Calculations on TiTe$_2$ (space group Pa-3, #205) with rev-vdW-DF2 yield a N(E) within ~0.4 eV of E$_F$ of 1.318 states/eV per atom, an electron spin polarization in an energy window around E$_F$ of 13.84 %, a modulus of rigidity (Hill average) of 25.81 GPa, a modulus of elasticity (Hill average) of 68.86 GPa, a maximum local spin moment of 0.190 Bohr magnetons and an E − E_1T of 247.6 meV/atom.
With HSE06, we obtain for FeNi$_7$B$_4$ (space group Cmm2, #35) a N(E) within ~0.4 eV of E$_F$ of 0.238 states/eV per atom, an electron spin polarization in an energy window around E$_F$ of -11.49 % and a maximum local spin moment of 3.031 Bohr magnetons.
Calculations on Sn$_5$Ge$_{10}$Pb (space group P3m1, #156) with HSE06 yield a N(E) within ~0.4 eV of E$_F$ of 0.062 states/eV per atom.
With OFR2, we obtain for CrAs$_2$ (space group Pa-3, #205) a N(E) within ~0.4 eV of E$_F$ of 0.819 states/eV per atom, an electron spin polarization in an energy window around E$_F$ of 25.56 %, a maximum local spin moment of 2.814 Bohr magnetons and a structural energy difference relative to the C2/m form of 106.0 meV/atom.
With MS-B86bl, we obtain for GaB$_5$P$_6$ (space group P3m1, #156) (+1.5% biaxial strain in the (10-10) plane) a N(E) within ~0.4 eV of E$_F$ of 0.072 states/eV per atom.
Calculations on OsGaO$_4$ (space group P2$_1$/c, #14) (-0.5% biaxial strain in the (100) plane) with r2SCAN yield a N(E) within ~0.4 eV of E$_F$ of 0.523 states/eV per atom, an energy difference ΔE with respect to the unstrained lattice of 0.785 meV/atom and a mean in-plane stress (negative in compression) of -2.207 GPa.
With r2SCAN, we obtain for Y$_2$BiTe (space group P4/mmm, #123) a N(E) within ~0.4 eV of E$_F$ of 0.393 states/eV per atom and a total energy with respect to the R-3m-ordered phase of -4.201 meV/atom.
Calculations on Pd2Pt7AuAg (space group Cm) (-0.5% biaxial strain in the (010) plane) with r2SCAN-L yield a N(E) within ~0.4 eV of E$_F$ of 1.289 states/eV per atom.
Calculations on TaRuSi (space group Pnma) (on the lattice of TaCoSi) with PBEsol yield a N(E) within ~0.4 eV of E$_F$ of 0.581 states/eV per atom.
Calculations on TiRuAl (space group Amm2, #38) with LDA+SOC yield a N(E) within ~0.4 eV of E$_F$ of 1.040 states/eV per atom.
With TM, we obtain for W$_4$NiGaS$_8$ (space group F-43m, #216) a N(E) within ~0.4 eV of E$_F$ of 0.436 states/eV per atom.
With PBEsol, we obtain for Mn3Pd5 (space group P2/m) a N(E) within ~0.4 eV of E$_F$ of 0.544 states/eV per atom and a maximum local spin moment of 3.819 Bohr magnetons. Measurements on Mn3Pd5 (orthorhombic, Cmmm) find an ordered moment of 4.2 μB (powder, for Mn, one of two inequivalent Mn sites, neutron diffraction).
With PBEsol, we obtain for Au$_7$Cu$_2$In$_2$ (space group Immm, #71) (-1.5% biaxial strain in the (001) plane) a N(E) within ~0.4 eV of E$_F$ of 0.306 states/eV per atom, an energy difference ΔE with respect to the unstrained lattice of 4.080 meV/atom and a mean in-plane stress (negative in compression) of -2.327 GPa.
Calculations on Ir$_6$LiAl$_5$ (space group Cmmm, #65) with LDA yield a N(E) within ~0.4 eV of E$_F$ of 0.208 states/eV per atom.
With LDA, we obtain for Ag$_{13}$In$_3$ (space group Amm2, #38) (-1% uniaxial strain along [100]) a N(E) within ~0.4 eV of E$_F$ of 0.297 states/eV per atom.
Calculations on Pt$_2$B (space group P4/mmm, #123) with HSE06 yield a N(E) within ~0.4 eV of E$_F$ of 0.224 states/eV per atom, a modulus of rigidity (Hill average) of 79.79 GPa, a modulus of elasticity (Hill average) of 218.7 GPa, a highest phonon frequency at q = 0 for the cell used in the calculation of 278.6 cm^-1 and a polycrystalline Poisson's ratio ν (Hill average) of 0.370.